[DFT-HSE06] wurtzite AlN [P63mc], Hf on Al's site next to Si on Al's site, charge +1, spin 1/2, about C1 symmetry, nucleus: Al with 4 N at 1.87 to 1.90 Å, 3.03 Å from the atom with the most spin (remark: sensitive to the k-mesh): ²⁷Al nuclear quadrupole coupling constant (NQCC) = -3.71 MHz, quadrupole asymmetry parameter = 0.81, spin density integrated over the atom's Voronoi cell = 0.015 electrons, atomic s spin population ρ_s (PAW sphere) = 0.004 electrons, d-orbital spin population in the atom's PAW sphere = 0.005 electrons
[DD-PBE0 on HSE06 geometries] corundum (Al2O3), Rh(Al), charge -2, spin 1, about C3 symmetry, nucleus: Al with 6 O at 1.91 to 1.93 Å, 2.66 Å from the atom with the most spin: ²⁷Al nuclear quadrupole coupling constant (NQCC) = 1.70 MHz, spin density integrated over the atom's Voronoi cell = -0.004 electrons